Calculated properties

SrCrMn2F8 (space group Cmmm), (100) surface, 10.5 Å film by r2SCAN+rVV10 (remark: not the ground state) -> VBM depth below vacuum 4.0 eV
rhombohedral Ge11Si (space group R3), neutral germanium vacancy (VGe) (site 3 of 7), in the silicon-rich limit, using a cell of 48 atoms by DFT-PBEsol -> defect formation enthalpy ΔHf 2.4 eV
orthorhombic SrMgPtGa2 (space group Imm2) by rev-vdW-DF2 (remark: doubtful: it includes the strain energy of another functional's geometry) -> formation energy per atom -0.6 eV atom⁻¹
Rb2NaMnF6 (space group I4/mmm), Zn substituting for Mn, 1 in 4 by N12 -> total magnetic moment per cell 11 μB, largest atomic spin magnetic moment 3.361 μB
trigonal GeBi4Te7 (space group P-3m1), antimony at the bismuth position (SbBi) (site 2 of 2), 1 in every 12 substituted by rVV10 -> theoretical widest DOS gap near the Fermi level EF 0.352 eV, theoretical gap between the highest occupied and lowest unoccupied levels 0.352 eV [observed: undoped GeBi4Te7 (P-3m1): band gap 0.21 eV (electrical resistivity)]
monoclinic Cd2SeTe(0 1 0) surface (space group Cm), 6.7 Å thick layer by DFT-r2SCAN -> electron affinity (EA) 3.7 eV
orthorhombic HfNb2P (space group Cmcm), zirconium at the hafnium position (ZrHf), 1 in every 6 substituted by DFT-HSE06 -> energy of substitution -0.1 eV
Rb2CaBr4 (space group C2/m), Se substituting for Br (next to 2 Ca), 1 in 20 by MACE-MPA-0 (machine-learned potential) -> energy of substitution 1.8 eV
trigonal EuAl2Ge2(11-20) surface (space group P-3m1), 4.2 Å thick layer by DFT-PBEsol -> magnetic moment per atom 1.4 Bohr magnetons per atom
PtNiCu2 (space group I-4m2), neutral Pt vacancy, 32-atom cell by PBEsol+DMFT -> largest long-lived d-shell local moment in the paramagnetic state 0.458 μB, largest instantaneous d-electron local moment 1.026 μB
rhombohedral Ge5SSe3Te (space group R3m) by DFT-HSE06 -> theoretical smallest valence-to-conduction band gap at the same k-point 0.857 eV
orthorhombic In2TeS(1 1 0) surface (space group Pmn21), 9.4 Å thick layer by AM05 -> electron affinity (EA) 4.1 eV
Zr6B2CS3 (space group P-1), neutral S vacancy (site 1 of 2), 36-atom cell by DFT-PBEsol -> density of states within about 0.4 eV of the Fermi energy 0.338 states/eV per atom
trigonal Zn4S2SeTe (space group P3m1), neutral zinc-on-tellurium antisite (ZnTe) (site 1 of 2), 48-atom simulation cell, with respect to the elemental phases by DFT-r2SCAN -> defect formation enthalpy ΔHf 2.9 eV
RhAg3Zn4 (space group P4/mmm) by DFT-PBEsol -> volume 15 Å³/atom
triclinic Pt4SSe5Te2 (space group P1), neutral platinum-on-selenium antisite (PtSe) (site 3 of 5), periodic cell with 24 atoms by r2SCAN+rVV10 -> density of states within about 0.4 eV of the Fermi energy 0.220 states/eV per atom